| Formula | Space group | System | Method | Result |
|---|---|---|---|---|
| (112̄0) Pb₂SnSe₃ surface | P3̄m1 | 10.7 Å thick film | GGA-PBEsol | surface formation energy 0.49 J m⁻² |
| CaSnTa₂O₇ | Imma | - | GGA-PBEsol | V/N 13.2 Å³/atom |